{"formula": "the reaction cyclo[C(CH3)CH(Si)CHCHCH]* → (MeCp)* + Si* on Sc/Si-terminated ScSi(010) (axes c < a < b)", "xc": "optB88-vdW//rev-vdW-DF2", "remark": "not checked against measurements", "energy of reaction with all species adsorbed separately [eV]": -1.53}
{"formula": "GaP (gallium phosphide)", "case": "Tc substitutional on Ga, charge -1, spin 1/2, about C3v symmetry, nucleus: Ga with 4 P at 2.34 to 2.37 Å, 3.93 Å from the atom with the most spin, mean of 3 alike", "xc": "DD-PBE0 on HSE06 geometries", "remark": "the isotropic part lacks core polarization", "⁶⁹Ga isotropic hyperfine coupling [MHz]": 256, "anisotropic part (A∥ − a_iso)/2 of the ⁶⁹Ga hyperfine interaction [MHz]": 6.71}
{"formula": "Mo(N(CH3)2)4 adsorbed on Si-terminated tetragonal MoSi2(112) precovered with 3.6 N(CH3)2 per nm²", "case": "A = 1.65 nm²", "xc": "RPBE//rev-vdW-DF2", "remark": "the same calculation in rev-vdW-DF2 missed its lab check on clean surfaces; an adsorbed state may be short-lived; it binds differently on the clean surface", "shift in adsorption energy vs. the clean surface (positive if weaker) [eV]": 0.61}
{"formula": "amorphous In-Ga oxide (In:Ga = 3:1)", "case": "O atom (bonded to 4 In; 3.70 Å from the defect) at an O vacancy holding two H (charge +2; as one H on metal and a hydroxyl; the missing O was bonded to 4 In; nearest metals In at 2.2 Å, In at 2.2 Å, In at 2.2 Å, In at 2.7 Å and In at 3.8 Å)", "xc": "r2SCAN", "remark": "such values missed their lab check; a learned potential made the glass", "electric quadrupole coupling constant C_Q of the O-17 nucleus [MHz]": 1.88, "quadrupole asymmetry parameter η": 0.83}